DFT results

r²SCAN+rVV10 predicts that Ga$_2$BaTe$_2$S$_2$ in Cccm has a calculated smallest direct gap of 1.67 eV and a calculated electronic band gap E$_g$ with SOC included of 1.53 eV.

HSE06 predicts that ordered Na$_{0.5}$Li$_{0.5}$NbSe$_2$ in P-3m1 has a calculated VBM–CBM gap of 0.97 eV.